DFT results

According to DFT-r2SCAN, an Ag-on-Sr substitution (Ag(Sr)) in cubic SrTiO3 (space group Pm-3m) has a net atomic charge of Ag from Bader analysis, defect charge state +3 of 1.19 e, a net atomic charge of Ag from Bader analysis, defect charge state +1 of 1.14 e and a net atomic charge of Ag from Bader analysis, defect charge state -1 of 0.69 e.
According to DFT-r2SCAN, an Ag-on-Sc substitution (Ag(Sc)) in bixbyite Sc2O3 (Wyckoff 8a site, 6-fold coordinated by O, mean neighbour distance 2.12 Å) (remark: this charge state isn't settled) has a net atomic charge of Ag from Bader analysis, defect charge state 0 of 1.21 e.